First-principles data

| Formula | Space group | System | Method | Remark | Electron band mass [m₀] |
|---|---|---|---|---|---|
| YGaI4 | C2/m | two-dimensional crystal, number of layers: 1 | rVV10 | doubtful | 0.68 |
| Zn6S5Te | C2 | - | HISS | - | 0.20 |
| Mg3ZnCd6S2Te8 | P1 | - | PBEsol | doubtful: it relaxed to a cell whose proportions differ from the given one's by over 8% | 0.10 |
| Mo5S3Se7 | Cm | - | r²SCAN+D3(BJ) | doubtful | 0.64 |
| CuAsO2 | P-1 | two-dimensional crystal, 2-layer slab | LDA+U | - | 0.98 |
| NaMnCl3 | R-3 | - | PBEsol | doubtful | 4.71 |
| Hf2ZrSe6 | C2/m | two-dimensional crystal, 2-layer slab | rev-vdW-DF2 | doubtful | 0.35 |
| orthorhombic AGSe | - | - | r²SCAN | - | 0.10 |